r²SCAN+rVV10 run on clean InAs (110), neutral Sb atom on As's site, 1.57 nm² supercell finished: net Bader charge on the Sb atom in the outermost atomic layer = -0.41 e, Bader partial charge on antimony in the 2nd atomic layer = -0.56 e, net Bader charge on the Sb atom in the third atomic layer = -0.58 e, Bader charge of the Sb atom in the fourth atomic layer = -0.56 e, net atomic charge of Sb from Bader analysis, sixth layer = -0.56 e